{"compound": "InBi", "space_group": "P21/m", "method": "MS0", "remark": "doubtful: it includes the strain energy of another functional's geometry", "energy measured from that of the P2/m ordering with an unlike-pair fraction of 50% [meV per atom]": 13.59}